DFT results

LAK on r²SCAN geometries predicts that an O atom (bonded to 2 In and 2 Ga; 3.81 Å from the defect) at interstitial H (charge -1; as a hydroxyl; nearest metals In at 2.6 Å, Zn at 2.6 Å, Ga at 2.7 Å, Ga at 2.8 Å and In at 3.0 Å) in amorphous InGaZnO4 (remark: such values missed their lab check; a learned potential made the glass; metals trap two of the electrons, and in HSE06 such forms are almost never as stable as charge +1; includes a lasting rearrangement of the glass) has a C_Q(¹⁷O) of 2.02 MHz.